Computed values

Calculations on Au on Si's site next to N on Si's site in diamond cubic Si (Fd-3m) (in its lowest form at each charge) with DFT-HSE06 (remark: the spin is unsure) yield a (+1/0) charge transition level above the VBM at -1.5% hydrostatic volume change of 0.204 eV, a (+1/0) charge transition level above the VBM at +1.5% hydrostatic volume change of 0.197 eV, an ε(+1/0) − E_VBM at -2% (001) biaxial strain, lowest-energy orientation of 0.235 eV, an ε(+1/0) − E_VBM at +2% (001) biaxial strain, lowest-energy orientation of 0.127 eV, a thermodynamic transition level (+1/0) relative to the valence band maximum, uniaxial stress along [110] giving -1% strain, energetically preferred orientation of 0.200 eV and a thermodynamic transition level (+1/0) relative to the valence band maximum, uniaxial stress along [110] giving +1% strain, energetically preferred orientation of 0.180 eV.